First-principles data

- one Re atom on free-standing monolayer 1H-MoS2 with a vacancy of one Mo and all its six S neighbours: r²SCAN+rVV10 (remark: not checked against measurements; the empty opening is metastable; a trap on the path costs more to leave; leaving the opening costs more) activation energy for penetration of the sheet from the site where it lands 0.43 eV
- one Sn atom on suspended single-layer 1H-MoSe2 with a vacancy cluster of one Mo plus three nearest-neighbour Se atoms, cut from the top face: r²SCAN+rVV10 (remark: not checked against measurements; the top is a crossing of two electronic states; assumes that the spin changes freely; leaving the opening costs more) E_a for penetration of the sheet from above, from the landing site 0.35 eV, out-of-plane diffusion barrier across the sheet from the bottom side, from the landing site 0.43 eV